Calculated properties

Calculations on a C vacancy with added 4 H near the interface of SiO2 on the polar faces of 4H-SiC (3.8 Å into the 4H-SiC from interface 1, the Si face, (0001), of 4H-SiC against SiO2) with HSE (remark: one site in one model; not checked against measurements) yield a binding energy (positive if bound) relative to 4 free H atoms (charge +2 before and after) of 7.96 eV, a binding energy (positive if bound) relative to 4 free H atoms (charge +1 before and after) of 7.86 eV, a binding energy (positive if bound) relative to 4 free H atoms (charge 0 before and after) of 9.76 eV, a binding energy (positive if bound) relative to 4 free H atoms (Fermi level at the VBM of 4H-SiC) of 7.96 eV, a binding energy (positive if bound) relative to 4 free H atoms (Fermi level at mid-gap of 4H-SiC) of 9.73 eV and a binding energy (positive if bound) relative to 4 free H atoms (Fermi level at the CBM of 4H-SiC) of 8.70 eV.
Calculations on polar orthorhombic HfO2 (space group 29) with cation-site Er at 6.25% and compensating O vacancies on 1.56% of the O sublattice ((001) film at -2% biaxial strain, one quasi-random Hf30Er2O63 cell, lowest unconstrained path found for polarization reversal in 32 formula units) with HSE06 on r²SCAN+rVV10 geometries (remark: 4f levels left out) yield a theoretical band gap (at the transition state) of 5.09 eV.
Calculations on an ordered monolayer of the phosphonic acid C10H6F17O3P (R-PO(OH)2 → RPO3H* + ½ H2, R = 1H,1H,2H,2H-perfluorodecyl) on bare Ir(111) substrate with r²SCAN+rVV10 on rev-vdW-DF2 geometries (remark: this kind of calculation missed its lab check) yield a packing density with the lowest energy per molecule (out of 2.24, 2.62 and 3.14) of 3.14 molecules/nm².
With HSE, we obtain for HfO2/GaAs(110) with Ga_As near the interface (5.2 Å into the GaAs from interface 1, the upper (110) face of GaAs against HfO2, at a site bonded to 4 Ga) (remark: one site in one model) a net spin moment (charge state -2) of 0.00 μB, a length of the Ga atom's shortest bond, to Ga (charge state -2) of 2.374 Å and an intrinsic atomic orbital (IAO) charge of the Ga atom (charge state -2) of -0.39 e.
With rev-vdW-DF2, we obtain for a 4-atom Re cluster on bare GaAs(110) (lowest form found, unreacted with the surface) (remark: the same calculation in r2SCAN+rVV10 missed its lab check; may include a change of the surface itself; an atom lies within the surface; rests on an intact structure that is metastable against reacting with the surface) a binding energy per atom against isolated adatoms (positive if bound) of 1.57 eV, an energy per atom relative to the bulk metal of 2.52 eV, a binding energy per atom against free atoms (positive if bound) of 5.56 eV and an energy to split into adsorbed clusters of 2 and 2 atoms of 2.90 eV.
Calculations on an O atom (neighbours Ga at 1.84 Å (which has 4 O), Ga at 1.88 Å (4 O), In at 2.14 Å (6 O)) in amorphous In-Ga-Zn oxide (In:Ga:Zn = 2:2:1) (defect-free, quenched sample 8, 1 eV broadening, energy scale calibrated to ZnO's measured peak) with LAK with a full core hole on r²SCAN geometries (remark: such values missed their lab check; a learned potential made the glass) yield an onset of the O K-edge absorption (where the cross-section reaches 0.25 Mb) of 532.28 eV, a centroid of the O K-edge absorption (over 528 to 548 eV) of 538.43 eV and a peak energy of the O K-edge absorption (the only peak) of 535.1 eV.
With r²SCAN on HSE06 geometries, we obtain for La on Hf's site next to Lu on Hf's site in monoclinic HfO2 (space group P21/c) (charge -1, spin 1/2, about C1 symmetry, nucleus: Lu with 7 O at 2.13 to 2.47 Å, part of the defect, 2.14 Å from the atom with the most spin) (remark: this charge is never the stable one) a net spin on the atom (in its Voronoi cell) of 0.004 electrons.
Calculations on an Y atom occupying a Zr lattice site in monoclinic zirconium(IV) oxide (space group P2_1/c) (net spin 2 μB at charge +1 and 1 μB at charge 0, in a metastable form at charge 0) with HISS (remark: the same atoms are lower as another defect) yield a mass-weighted displacement ΔQ between the charge states (+1/0) of 4.79 amu^½ Å and a largest displacement of an atom between the charge states (+1/0) of 0.35 Å.
With rev-vdW-DF2, we obtain for the reaction 2 Ni(CH2CHCH2)Cp(g) + 31 Al(CH3)2Cl(g) → Ni2Al3(s) + 25/2 AlCp(g) + 31/2 Al(CH3)Cl2(g) + 97/2 H2(g) (remark: this method missed its lab check, putting depositions too far uphill) an electronic reaction energy of 33.04 eV, a reaction free energy with each gas at 1 bar (200 °C) of 6.81 eV, a reaction free energy with each gas at 1 bar (300 °C) of 2.97 eV and a reaction free energy with each gas at 1 bar (400 °C) of -0.96 eV.
With HSE, we obtain for the N–Ge complex (N(O)–Ge(Si)) in α-quartz silicon(IV) oxide (space group P3_221) (in its lowest form at each charge) (remark: the supercell may bias an open shell's anisotropy; not checked against measurements) a slope of the formation energy with tensile biaxial strain in the (001) plane (charge 0) of -17 meV/%, a slope of the formation energy with tensile strain under uniaxial stress along [100] (charge 0, minimum over orientations) of -19 meV/% and a slope of the formation energy with tensile strain under uniaxial stress along [100] (charge 0, maximum over orientations) of -3 meV/%.
With r²SCAN with a full core hole, we obtain for an O atom (neighbours Zn at 1.90 Å (which has 4 O), Zn at 1.94 Å (4 O), In at 2.11 Å (5 O), Zn at 2.44 Å (5 O)) in amorphous In-Zn mixed oxide with a molar In-to-Zn ratio of 1:3 (defect-free, quenched sample 7, 1 eV broadening, energy scale calibrated to ZnO's measured peak) (remark: not checked against measurements; a learned potential made the glass) a peak cross-section of the O K-edge absorption (1st of 3 peaks) of 0.96 Mb, a peak cross-section of the O K-edge absorption (2nd of 3 peaks) of 0.91 Mb and a peak cross-section of the O K-edge absorption (3rd of 3 peaks) of 0.42 Mb.
Calculations on an O atom (bonded to 1 In and 3 Zn; 3.10 Å from the defect) at an O vacancy (charge +2; the missing O was bonded to 2 In and 2 Zn; nearest metals In at 2.2 Å, Zn at 2.5 Å, Zn at 2.5 Å, Zn at 2.9 Å and Zn at 3.2 Å) in amorphous In-Ga-Zn oxide (In:Ga:Zn = 5:1:6) with r²SCAN (remark: such values missed their lab check; a learned potential made the glass; includes a lasting rearrangement of the glass) yield a quadrupole coupling C_Q of ¹⁷O of -1.99 MHz and a field-gradient asymmetry η of 0.70.
With G0W0@ωB97X-D3(BJ)//ωB97X-D3(BJ), we obtain for gaseous Mo(NtBu)2Br2 (name: dibromobis(tert-butylimido)molybdenum) (remark: not checked against measurements) a binding energy of occupied level 13 (counted from the highest, with levels of like energy grouped) of 13.5 eV, a binding energy of occupied level 14 (counted from the highest, with levels of like energy grouped) of 14.3 eV, a binding energy of occupied level 15 (counted from the highest, with levels of like energy grouped) of 15.5 eV, a binding energy of occupied level 16 (counted from the highest, with levels of like energy grouped) of 15.7 eV, a binding energy of occupied level 17 (counted from the highest, with levels of like energy grouped) of 16.0 eV and a binding energy of occupied level 18 (counted from the highest, with levels of like energy grouped) of 18.1 eV.
Calculations on the gas-phase dissociation AsMe2(OtBu)⁺ → AsMe2⁺ + OtBu with ωB97M-V//ωB97X-D3(BJ) (remark: not checked against measurements) yield a dissociation energy at 0 K of 2.93 eV.
Calculations on a Ga atom (bonded to 5 O; to 4 O without the defect; 3.79 Å from the defect) at an O vacancy (charge +2; the missing O was bonded to 3 Ga; nearest metals Ga at 1.9 Å, Ga at 1.9 Å, Ga at 2.0 Å, Ga at 3.5 Å and Ga at 3.6 Å) in amorphous In-Ga mixed oxide with a molar In-to-Ga ratio of 1:5 with r²SCAN (remark: such values missed their lab check; a learned potential made the glass; the sign means little, as η is near 1) yield a quadrupole coupling C_Q of ⁷¹Ga of -6.3 MHz and a field-gradient asymmetry η of 0.90.
Calculations on the gas-phase ligand exchange AlH(C2H5)(CH3) + Zn(C2H5)2 → AlH(C2H5)2 + Zn(C2H5)(CH3) with ωB97X-D3(BJ) yield a Al-C distance (new bond in the first product) of 1.96 Å, a Al-C Mayer bond order (new bond in the first product) of 1.03, a Hirshfeld charge on the Al in the first product of 0.54 e, a Zn-C distance (new bond in the second product) of 1.94 Å, a Zn-C Mayer bond order (new bond in the second product) of 1.01 and a Hirshfeld charge on the Zn in the second product of 0.48 e.
Calculations on Li migration by the vacancy mechanism in V2N (space group P-31m) (on V's site, paired with a vacancy of V) with PBEsol on r²SCAN geometries (remark: not checked against measurements; a structure wasn't relaxed in its final electronic state; activation energies built on it missed their lab check) yield a migration barrier (within the (001) plane) of 3.05 eV, a upper bound on the migration barrier (in all three dimensions) of 3.12 eV and a top of the highest hop in which the guest moves (above the lowest guest-vacancy pair) of 1.46 eV.
With r²SCAN, we obtain for an O atom (of a hydroxyl; neighbours Ga at 2.03 Å (which has 5 O), Ga at 2.06 Å (5 O), In at 2.49 Å (5 O); H at 0.983 Å; 0.98 Å from the defect) at interstitial H (charge -1; as a hydroxyl; nearest metals Ga at 2.4 Å, Ga at 2.5 Å, Ga at 2.6 Å, Ga at 3.0 Å and In at 3.1 Å) in amorphous In-Ga-Zn-O (In:Ga:Zn = 1:4:1) (remark: not checked against measurements; a learned potential made the glass; metals trap two of the electrons, and in HSE06 such forms are almost never as stable as charge +1; without the cell's charged background, about 0.2 eV higher per unit of positive charge; with the core hole its sign may differ) an initial-state O 1s binding-energy shift (relative to its element's mean in the defect-free film) of 0.85 eV and an initial-state O 1s binding-energy shift (relative to the same atom without the defect) of 1.11 eV.
With r²SCAN+rVV10, we obtain for the etch step CHF3(g) → CHF (on 1 N) + 2 F (each on 1 Si), with the surface's Si-N parted, and Si-N and Si-N formed (CHF3 breaking its C-F bond) on bare β-Si3N4(0001) slab (1.50 nm² cell) (remark: not checked against measurements; the surface is metastable, as it has a lower form) an activation barrier (from the start of the path) of 0.17 eV, a transition-state energy (relative to the separated reactants) of -0.78 eV and a reverse barrier of 4.82 eV.
Calculations on an Al atom (bonded to 4 O at 1.70 to 1.79 Å; 2.1 Å from the defect's centre; 0.2 Å into the amorphous InGaZnO4 from the interface) at an O vacancy (charge +2; 0.2 Å into the amorphous InGaZnO4 from the interface) in a stack of a-Al2O3/a-InGaZnO4 stack with HSE06 ΔSCF (remark: atoms' shifts narrowly missed their lab check; one small model of the interface; includes a wider rearrangement of the stack; the frozen core made Al's shifts 12% off in test molecules) yield a core-level Al 2p binding-energy shift (relative to the same atom without the defect) of 0.04 eV.
With HSE, we obtain for Zn on Hf's site near the interface of amorphous HfO2 on amorphous InGaZnO4 (2.6 Å into the amorphous HfO2 from interface 2, at a site bonded to 6 O) (remark: one site in one model; includes a wider rearrangement of the stack; involves a charge at which the stack's own anions bond to each other; not converged with the cell's size; this method missed its lab check) a transition level above valence band of amorphous InGaZnO4 (+1/-2) of 1.75 eV, a transition level below conduction band of amorphous InGaZnO4 (+1/-2) of 0.87 eV, a transition level above valence band of amorphous HfO2 (+1/-2) of 1.29 eV and a transition level below conduction band of amorphous HfO2 (+1/-2) of 4.26 eV.
Calculations on a single Sn atom inserted into the a-Si:H network at 10 at.% H (charge 0, mean over cells' lowest sites) with r²SCAN (remark: this method missed its lab check; a learned potential made the glass) yield a distance from Sn to its nearest atom of 2.61 Å.
Calculations on interstitial Si in InAlP2 (space group P-4m2) with r²SCAN (remark: the spin is unsure; a lower state may be missing; the guest may have taken a host atom's site) yield a unpaired electrons (charge +4) of 0.0.
With r²SCAN molecular dynamics, we obtain for one impact of a neutral 5 eV Cl atom on monolayer graphene in vacuum (incident along the normal, aimed at a point 0.1 Å from the highest C atom, on a line that passes 0.10 Å from C at the top and 1.36 Å from C at the top, slab at 0 K, depths below the host's highest atom, negative above it) (remark: one trajectory, not a mean) a kinetic energy of the slab (at 104.2 fs) of 2.38 eV and a kinetic energy of the slab (at 145.7 fs) of 2.43 eV.
Calculations on interstitial Ag in Ta3N5 (space group Cmcm) with r²SCAN with HSE06 band edges (remark: a lower state may be missing; a further charge may be stable) yield a lowest stable charge of 0.00 e.
With r²SCAN on HSE06 geometries, we obtain for the O–Hf complex (O(N)–Hf(Al)) in AlN (aluminium nitride) (charge +1, spin 1/2, about C1 symmetry, nucleus: Al with 4 N at 1.88 to 1.90 Å, 5.32 Å from the atom with the most spin) (remark: the isotropic part lacks core polarization) an isotropic ²⁷Al hyperfine coupling a of 27.3 MHz and an axial ²⁷Al hyperfine coupling b (A∥ = a + 2b) of 1.76 MHz.
Calculations on the surface reaction SiHCl3_ad → SiHCl2_ad + Cl_ad on Si-terminated TaSi2(10-12) in the presence of 7.9 coadsorbed Br per nm² (1.53 nm² cell) with optB88-vdW//rev-vdW-DF2 (remark: not checked against measurements; the surface itself rearranges; the layer rearranges into a lower form than its reference; the layer rearranges into a higher form than its reference, and a lower one may exist; the layer has a lower arrangement that the search missed; may include a further rebuilding of the surface) yield a reaction energy (each species adsorbed separately) of 1.09 eV.
Calculations on an O atom (neighbours Ga at 1.83 Å (which has 4 O), Ga at 1.92 Å (4 O), Ga at 1.98 Å (5 O); 1.82 Å from the defect) at an O vacancy (charge +2; the missing O was bonded to 3 Ga; nearest metals Ga at 2.0 Å, Ga at 2.2 Å, Ga at 2.6 Å, Ga at 3.1 Å and Ga at 3.4 Å) in am-Ga2O3 (1 eV broadening, energy scale calibrated to ZnO's measured peak) with LAK with a full core hole on r²SCAN geometries (remark: such values missed their lab check; a learned potential made the glass) yield an onset of the O K-edge absorption (where the cross-section reaches 0.25 Mb) of 532.50 eV, a centroid of the O K-edge absorption (over 528 to 548 eV) of 538.68 eV, a peak energy of the O K-edge absorption (1st of 3 peaks) of 534.1 eV, a peak energy of the O K-edge absorption (2nd of 3 peaks) of 539.0 eV and a peak energy of the O K-edge absorption (3rd of 3 peaks) of 545.8 eV.
Calculations on an N atom (bonded to 3 Si at 1.68 to 1.72 Å; 3.4 Å from the defect's centre; 3.8 Å into the amorphous Si3N4 from the other interface) at interstitial H (charge +1; 4.2 Å into the amorphous Si3N4 from the interface) in a stack of Si3N4-on-silicon system with (001) substrate orientation with HSE06 ΔSCF (remark: atoms' shifts narrowly missed their lab check; one small model of the interface) yield a core-level N 1s binding-energy shift (relative to the mean line inside the amorphous Si3N4 without the defect) of 0.33 eV.
With ωB97M-V//ωB97X-D3(BJ), we obtain for the gas-phase dissociation TiPh(OMe)3⁺ → Ti(OMe)3⁺ + Ph (remark: not checked against measurements) a dissociation energy at 0 K of 1.60 eV.
With transition-state theory on PBEsol, we obtain for one Cr adatom at the triangular-microfaceted B step of the Rh(111) surface (remark: the same calculation in r2SCAN+rVV10 missed its lab check on barriers; the search for paths was incomplete; a saddle lies slightly off the traced path) a rate per path of descending the step by a hop (25 °C) of 1200 s⁻¹, a rate per path of descending the step by a hop (100 °C) of 85000 s⁻¹, a rate per path of descending the step by a hop (250 °C) of 1.1e+07 s⁻¹ and a rate per path of descending the step by a hop (400 °C) of 1.6e+08 s⁻¹.
Calculations on the dissociation of adsorbed MoO2I2 into adsorbed MoO2I and I on H-precovered Mo(110) (10.7 H atoms per nm²) (1.12 nm² cell) with RPBE//rev-vdW-DF2 (remark: it may split as it lands) yield an activation barrier from the adsorbed reactant of 0.06 eV.